When Sc6AsP3S2 (C2/m) is calculated with r2SCAN, the mean Sc Bader volume is 10.7 Å^3, the mean As Bader volume is 28.6 Å^3, the mean P Bader volume is 26.9 Å^3 and the mean S Bader volume is 25.8 Å^3.
We ran r2SCAN+rVV10 on Ca2SbBr (C2/c) and found that its mean Ca Bader volume is 15.4 Å^3, its mean Sb Bader volume is 52.4 Å^3 and its mean Br Bader volume is 40.9 Å^3.
When MgZn2Sb2 (P-3m1) is calculated with r2SCAN, the mean Mg Bader volume is 7.5 Å^3, the mean Zn Bader volume is 16.9 Å^3 and the mean Sb Bader volume is 38.0 Å^3.
When Ni4PtSn (P6/mmm) is calculated with r2SCAN, the mean Ni Bader volume is 11.2 Å^3, the mean Pt Bader volume is 17.5 Å^3 and the mean Sn Bader volume is 15.0 Å^3.
We ran r2SCAN on Zr9W4Ni (P6_3/mmc) and found that its mean Zr Bader volume is 18.4 Å^3, its mean W Bader volume is 24.0 Å^3 and its mean Ni Bader volume is 22.8 Å^3.
We ran r2SCAN+rVV10 on C6H6LaNO8S (P-1) and found that its mean N Bader volume is 8.8 Å^3, its mean H Bader volume is 4.3 Å^3, its mean La Bader volume is 17.6 Å^3, its mean C Bader volume is 9.2 Å^3, its mean O Bader volume is 15.4 Å^3 and its mean S Bader volume is 3.5 Å^3.
When BaZrSi2O7 (C2) is calculated with r2SCAN, the mean Ba Bader volume is 22.8 Å^3, the mean Zr Bader volume is 10.6 Å^3, the mean Si Bader volume is 2.9 Å^3 and the mean O Bader volume is 15.6 Å^3.
When Cs4Pd(PO4)2 (P-1) is calculated with r2SCAN, the mean Cs Bader volume is 36.7 Å^3, the mean Pd Bader volume is 21.7 Å^3, the mean P Bader volume is 3.0 Å^3 and the mean O Bader volume is 17.7 Å^3.
We ran r2SCAN on SrRhPdAl5 (Imm2) and found that its mean Sr Bader volume is 19.1 Å^3, its mean Rh Bader volume is 36.4 Å^3, its mean Pd Bader volume is 34.3 Å^3 and its mean Al Bader volume is 12.1 Å^3.
When La3WN5 (I4/mcm) is calculated with r2SCAN, the mean La Bader volume is 18.9 Å^3, the mean W Bader volume is 11.6 Å^3 and the mean N Bader volume is 14.8 Å^3.
When LaRhAu (P2_1/c) is calculated with r2SCAN, the mean La Bader volume is 21.3 Å^3, the mean Rh Bader volume is 21.1 Å^3 and the mean Au Bader volume is 23.5 Å^3.
When LaRu2Ga2 (I4/mmm) is calculated with r2SCAN, the mean La Bader volume is 21.2 Å^3, the mean Ru Bader volume is 20.5 Å^3 and the mean Ga Bader volume is 15.9 Å^3.